Simulation summary

Mg3Zn5S7Se (space group P3m1), neutral Zn vacancy (site 1 of 5), 48-atom cell; r²SCAN (remark: doubtful: the moment doesn't fit the electron count, so bands are partly filled on this k-mesh); total spin moment ms of the cell 1.897 μB; highest spin moment of any atom 0.291 μB
tetragonal ruthenium monoboride (RuB) (space group I4_1md), (100) slab, 8.5 Å thin film; rMS-RPBEl; average DOS within approximately ±0.2 eV of the Fermi level 0.595 states/eV per atom
tetragonal TaPd6Al (space group P4/mmm); HSE; average DOS within approximately ±0.4 eV of the Fermi level 0.145 states/eV per atom
monoclinic SrBiBS4(001) surface (space group C2/m), 14.6 Å thin film; GGA-PBEsol; electron affinity χ 4.05 eV